When the (010) surface of FeGaGe (Fddd) (8.5 Å film) is calculated with HSE12s, the electronic density of states near the Fermi level (within about 0.2 eV) is 0.298 states/eV per atom, the spin polarization near EF is -7.66 % and the largest atomic spin magnetic moment is 3.067 Bohr magnetons. When β-Cr2N(10-10) (P-31m) (slab thickness = 16.3 Å) is calculated with LDA, the electronic density of states near the Fermi level (within about 0.2 eV) is 0.981 states/eV per atom.